DFT results

DFT (r2SCAN) predicts that a (11-20) slab of trigonal GaAl3P3As (P3m1) (film thickness 7.8 Å) has an ionization energy of 5.93 eV.
r2SCAN+SOC predicts that As incorporated on the Te sublattice (AsTe) in orthorhombic Hg3Se2Te (Pmm2) (sublattice concentration 1/4) has a calculated energy separation between the highest filled and lowest empty states of 0.000 eV.
DFT (r2SCAN) predicts that a (100) slab of orthorhombic LuBiO3 (Pnma) (film thickness 12.2 Å) has a calculated direct band gap of 2.820 eV.
DFT-LDA predicts that WO2 (Fm-3m) has a mean density of states in a window of roughly ±0.2 eV centred on E_F of 1.425 states/eV per atom and an average electron speed at the Fermi level of 2.089 10⁵ m/s.
DFT (PBEsol) predicts that cubic AuZnGe (F-43m) has a K_0 of 100 GPa.
WC gives the (110) surface of Pd5Sn (Cmme) (9.1 Å film) (remark: doubtful: it includes the strain energy of another functional's geometry) a γ_surf of 1.52 J/m^2.
DFT (r2SCAN) gives a (101) slab of tetragonal V5GaGe2 (I4/mcm) (film thickness 10.6 Å) a work function Φ of 4.39 eV.
DFT (r2SCAN) gives rhombohedral PtBi2Se (R-3m) a lattice parameter a of 4.011 Å and a lattice constant c of 21.84 Å.
DFT (PBEsol) gives a neutral Te vacancy (VTe) in orthorhombic RbTe (Pbam) (tellurium-rich, 32 atoms/cell) a ΔE_f of 0.83 eV.
DFT (r2SCAN) gives a (100) slab of tetragonal PrCu2Si2 (I4/mmm) (film thickness 4.0 Å) a γ_surf of 1.49 J/m^2.
MACE-MPA-0+D3(BJ) (machine-learned potential) predicts that orthorhombic Zr4N4BrClI2 (Fmm2) has a Voigt–Reuss–Hill shear modulus of 26.32 GPa, a VRH Young's modulus of 66.24 GPa, a highest Γ-point phonon frequency of the simulation cell of 735.6 1/cm, an excess enthalpy over a mechanical mixture of Pmm2 Zr2N2BrI and Pmm2 Zr2N2ClI of -1.449 meV atom⁻¹ and a Poisson's ratio (Voigt–Reuss–Hill average) of 0.258.
DFT (PBEsol) gives a (100) slab of tetragonal SrCu2Si2 (I4/mmm) (film thickness 8.3 Å) a calculated energy band gap of 0.00 eV.